DFT results

Within PBEsol+D3, a (11$\bar{2}$0) slab of trigonal AlGa$_{2}$P$_{2}$As [P3m1, #156] (7.9 Å film) (remark: doubtful: it includes the strain energy of another functional's geometry) is found to have a specific surface energy of 1.0 J m⁻².
monoclinic Al$_{2}$B$_{3}$As$_{5}$ [Cm, #8] was studied in DFT (PBEsol), where its D$_{calc}$ equals 4.507 g/cm³, its mean nearest-neighbour distance equals 2.152 Å, its lattice parameter a equals 12.16 Å, its b equals 3.590 Å, its c lattice constant equals 8.903 Å and its conventional unit cell angle β equals 119.1 degrees.